r2SCAN+rVV10 with HSE06 band edges predicts that tetragonal LuPO4 (110) on cubic BaSnO3 (100) has a valence band step from BaSnO3 to LuPO4 of -1.05 eV and a conduction band step from BaSnO3 to LuPO4 of 4.65 eV.
r2SCAN+rVV10 with HSE06 band edges predicts that Fm-3m CoSi2(110) on Pnma GeSe(001) (remark: this method failed a lab check: a barrier's change between two metals on one substrate) has an electron injection barrier of 0.760 eV and a hole injection barrier of 0.572 eV.
r2SCAN+rVV10 predicts that tetragonal Ca4P2O (001) covered by cubic ScPt3 (100) has a shortest distance across the interface of 2.50 angstrom and an interface dipole Δ of 2.89 eV.
r2SCAN+rVV10 predicts that cubic Tm2O3 (110) covered by cubic ZrOS (110) has an ideal work of separation (W_sep) of 1.29 J/m2, a shortest distance across the interface of 1.86 angstrom and an interface dipole Δ of 2.50 eV.